Calculated properties

1. β-Si3N4 (0001) with surface densities of 6.0 nm⁻² for NH2 and 6.0 nm⁻² for NH, N atom (in C6H18N3Zr; bonded to 2 H and Zr; accepting an H bond from N) of the adsorbed product of the step N-Zr(NEtMe)3* + NH3 → N-Zr(NH2)(NEtMe)2* + HNEtMe (earlier: Zr(NEtMe)4 binds at N-H and loses NEtMe as HNEtMe), areal coverage of 0.67 per square nanometer: PBEsol ΔSCF on r2SCAN+rVV10 geometries (remark: not checked against measurements; the product may have lower forms) core-level N 1s binding-energy shift (relative to N bonded to 3 H in gaseous NH3) -4.34 eV
2. clean ZrN(100) surface after uptake of 28.6 O atoms/nm², removal of one surface atom as Zr(g), periodic surface cell, 0.84 nm² in area: RPBE//r2SCAN+rVV10 (remark: not checked against measurements; a rebuilt layer, which a real surface needn't reach; an upper bound; its electronic state is in doubt; the slab may be too thin) removal energy (at the easiest site found, with any ligands taken from the surface) 11.98 eV